[PBEsol] MoNi, film, in (101) orientation,, roughly 11 Å in thickness, a {111} face of the cubic parent, outermost nickel substituted with platinum: mean distance to the nearest neighbour = 2.530 Å, height between the outermost atoms = 9.315 Å, distance from a replaced site to the nearest atom of the rest of the film = 2.665 Å
[PBE] orthorhombic TiPtSi in Pnma, (001) face, 11.1 Å thick film: mean distance to the nearest neighbour = 2.488 Å, distance between the film's outermost nuclei = 9.600 Å, shortest distance between two atoms = 2.388 Å
[LDA] orthorhombic PdNiGeSi in Pmn2_1, (010) face, 16.6 Å thick film: mean distance to the nearest neighbour = 2.337 Å, distance between the film's outermost nuclei = 15.73 Å, shortest distance between two atoms = 2.241 Å
[PBEsol] orthorhombic TiWGe2Si2 in F222, (110) face, 8.2 Å thick film: mean distance to the nearest neighbour = 2.525 Å, distance between the film's outermost nuclei = 7.850 Å, shortest distance between two atoms = 2.477 Å
[LDA] TiNiGe in Pnma, (100) surface, 12.2 Å film: mean distance to the nearest neighbour = 2.348 Å, distance between the film's outermost nuclei = 11.35 Å, shortest distance between two atoms = 2.233 Å
[PBE] L12 Ni3Pt in Pm-3m, (111) surface, 4.2 Å film: mean distance to the nearest neighbour = 2.515 Å, distance between the film's outermost nuclei = 2.124 Å, shortest distance between two atoms = 2.494 Å
[PBEsol] tetragonal RuPd2NiGe2 in P4/nmm, (100) face, 3.6 Å thick film: mean distance to the nearest neighbour = 2.448 Å, distance between the film's outermost nuclei = 2.297 Å, shortest distance between two atoms = 2.373 Å
[PBEsol] beta-InGaO3, (100) face, 6.4 Å thick film: mean distance to the nearest neighbour = 1.914 Å, distance between the film's outermost nuclei = 4.288 Å, shortest distance between two atoms = 1.852 Å
[PBE] D022 ZrAl3 in I4/mmm, (100) surface, 5.9 Å film: mean distance to the nearest neighbour = 2.779 Å, distance between the film's outermost nuclei = 4.095 Å, shortest distance between two atoms = 2.753 Å
[PBEsol] monoclinic NaLiGa8 in C2/m, (010) face, 6.3 Å thick film: mean distance to the nearest neighbour = 2.636 Å, distance between the film's outermost nuclei = 4.438 Å, shortest distance between two atoms = 2.467 Å
[PBE+D3(BJ)] HfZrNbS6 in Cm, sheet, 1 layer: mean distance to the nearest neighbour = 2.506 Å, height between the outermost atoms = 3.013 Å, lattice constant a = 3.518 Å, lattice constant b = 18.35 Å
[PBE] tetragonal SnGeO4 in P-42_1m, (100) face, 4.7 Å thick film: mean distance to the nearest neighbour = 1.826 Å, distance between the film's outermost nuclei = 4.500 Å, shortest distance between two atoms = 1.769 Å
[LDA] CuPt-ordered In2AsSb in R3m, (11-20) surface, 8.8 Å film: mean distance to the nearest neighbour = 2.641 Å, distance between the film's outermost nuclei = 7.561 Å, shortest distance between two atoms = 2.590 Å
[PBE+D3(BJ)] trigonal AsI3 in P-31m, free-standing 2D crystal, 4L: mean distance to the nearest neighbour = 2.869 Å, height between the outermost atoms = 23.88 Å, mean spacing of the layers = 6.837 Å
[PBE+D3(BJ)] rhombohedral Bi2S3 in R-3m, free-standing 2D crystal, 1 ML: mean distance to the nearest neighbour = 2.777 Å, height between the outermost atoms = 6.644 Å, lattice constant a = 3.997 Å
[PBEsol] Li2VO2F, film, in (100) orientation,, around 9 Å in thickness, indices relative to the ordered structure's axes, outermost V exchanged for Fe: mean distance to the nearest neighbour = 1.913 Å, height between the outermost atoms = 7.408 Å, distance from a replaced site to the nearest atom of the rest of the film = 1.710 Å
[PBE] BaAg2S2 in P-3m1, (11-20) surface, 8.8 Å film: mean distance to the nearest neighbour = 2.665 Å, distance between the film's outermost nuclei = 6.654 Å, shortest distance between two atoms = 2.509 Å
[r2SCAN+D3(BJ)] monoclinic W3S4Se2 in Cm, free-standing 2D crystal, 2L: mean distance to the nearest neighbour = 2.432 Å, height between the outermost atoms = 9.647 Å, mean spacing of the layers = 6.356 Å
[PBEsol] Au, film, in (110) orientation,, thickness ~13 Å, Pd replacing the outermost Au atoms: mean distance to the nearest neighbour = 2.743 Å, height between the outermost atoms = 11.01 Å, distance from a replaced site to the nearest atom of the rest of the film = 2.670 Å
[PBE] tetragonal HfPtBi in I4mm, (110) face, 7.2 Å thick film: mean distance to the nearest neighbour = 2.816 Å, distance between the film's outermost nuclei = 4.940 Å, shortest distance between two atoms = 2.623 Å
[PBE+D3(BJ)] TaSnS4 in P2/m, sheet, 3 layers: mean distance to the nearest neighbour = 2.487 Å, height between the outermost atoms = 14.23 Å, mean spacing of the layers = 5.660 Å
[PBE] SnSe2 in I-42d, (110) surface, 8.9 Å film: mean distance to the nearest neighbour = 2.498 Å, distance between the film's outermost nuclei = 8.966 Å, shortest distance between two atoms = 2.357 Å
[r2SCAN+D3(BJ)] monoclinic MoSSe in Cm, free-standing 2D crystal, 2L: mean distance to the nearest neighbour = 2.440 Å, height between the outermost atoms = 9.747 Å, mean spacing of the layers = 6.396 Å
[PBEsol] orthorhombic In4GaSb5 in Imm2, (100) face, 4.6 Å thick film: mean distance to the nearest neighbour = 2.714 Å, distance between the film's outermost nuclei = 3.047 Å, shortest distance between two atoms = 2.605 Å
[PBEsol] rhombohedral Pb2CGe in R3m, (11-20) face, 8.1 Å thick film (remark: doubtful: the cells may differ in a second way, such as a distortion that only some of them made, so their differences needn't come from the stated change): mean distance to the nearest neighbour = 2.234 Å, distance between the film's outermost nuclei = 7.331 Å, shortest distance between two atoms = 1.891 Å
[PBEsol] Ta, film, in (110) orientation,, thickness ~14 Å, Fe replacing the outermost Ta atoms: mean distance to the nearest neighbour = 2.596 Å, height between the outermost atoms = 10.70 Å, distance from a replaced site to the nearest atom of the rest of the film = 2.481 Å
[PBEsol] tetragonal NiCu2 in I4/mmm, (001) face, 21.1 Å thick film: mean distance to the nearest neighbour = 2.473 Å, distance between the film's outermost nuclei = 19.32 Å, shortest distance between two atoms = 2.451 Å
[PBEsol] CsCl, film, in (110) orientation,, thickness ~14 Å, Br replacing the outermost Cl atoms: mean distance to the nearest neighbour = 3.523 Å, height between the outermost atoms = 11.77 Å, distance from a replaced site to the nearest atom of the rest of the film = 3.525 Å
[PBE+D3(BJ)] monoclinic Bi3SbTe6 in Pm, free-standing 2D crystal, 1 ML: mean distance to the nearest neighbour = 3.056 Å, height between the outermost atoms = 7.563 Å, lattice constant a = 4.319 Å, lattice constant b = 7.493 Å
[PBE] α-SnS in Pnma, (110) surface, 5.7 Å film: mean distance to the nearest neighbour = 2.518 Å, distance between the film's outermost nuclei = 4.475 Å, shortest distance between two atoms = 2.402 Å
[rev-vdW-DF2] orthorhombic Sn2SSe in Amm2, free-standing 2D crystal, 2L: mean distance to the nearest neighbour = 2.658 Å, height between the outermost atoms = 8.653 Å, mean spacing of the layers = 5.804 Å
[PBEsol] monoclinic Hf3Zr3SiC2N3 in Cm, (010) face, 10.0 Å thick film: mean distance to the nearest neighbour = 2.180 Å, distance between the film's outermost nuclei = 8.409 Å, shortest distance between two atoms = 2.096 Å